C12H9BrN2O2S (P-1) was studied in r2SCAN+SOC, where its spin splitting of the valence band equals 0.00 meV, its linear spin-splitting coefficient for holes equals 0.00 eV Å, its spin-splitting energy ΔE (CB) equals 0.00 meV and its spin-splitting coefficient αCB equals 0.00 eV Å.

K2Cs2OCl2 (I4/mmm) was studied in r2SCAN+SOC, where its spin splitting of the valence band equals 0.00 meV, its linear spin-splitting coefficient for holes equals 0.00 eV Å, its spin-splitting energy ΔE (CB) equals 0.00 meV and its spin-splitting coefficient αCB equals 0.00 eV Å.

Within r2SCAN+SOC, vaterite-type yttrium borate (C2/c) is found to have a spin splitting of the valence band of 0.00 meV, a linear spin-splitting coefficient for holes of 0.00 eV Å, a spin-splitting energy ΔE (CB) of 0.00 meV and a spin-splitting coefficient αCB of 0.00 eV Å.

CdBrCl (P3m1) was studied in r2SCAN+SOC, where its spin splitting of the valence band equals 0.00 meV, its spin-splitting energy ΔE (CB) equals 0.00 meV and its spin-splitting coefficient αCB equals 0.14 eV Å.

RbPaOCl4 (C2/m) was studied in r2SCAN+SOC, where its spin splitting of the valence band equals 0.00 meV, its linear spin-splitting coefficient for holes equals 0.00 eV Å, its spin-splitting energy ΔE (CB) equals 0.00 meV and its spin-splitting coefficient αCB equals 0.00 eV Å.

ZrTl2Se3 (P21/m) was studied in r2SCAN+SOC, where its spin splitting of the valence band equals 0.00 meV, its linear spin-splitting coefficient for holes equals 0.00 eV Å, its spin-splitting energy ΔE (CB) equals 0.00 meV and its spin-splitting coefficient αCB equals 0.00 eV Å.

Within r2SCAN+SOC, In2ScLi3O6 (C2/m) is found to have a spin splitting of the valence band of 0.00 meV, a linear spin-splitting coefficient for holes of 0.00 eV Å, a spin-splitting energy ΔE (CB) of 0.00 meV and a spin-splitting coefficient αCB of 0.00 eV Å.

CdSrRb2Br6 (P21/c) was studied in r2SCAN+SOC, where its spin splitting of the valence band equals 0.00 meV, its linear spin-splitting coefficient for holes equals 0.00 eV Å, its spin-splitting energy ΔE (CB) equals 0.00 meV and its spin-splitting coefficient αCB equals 0.00 eV Å.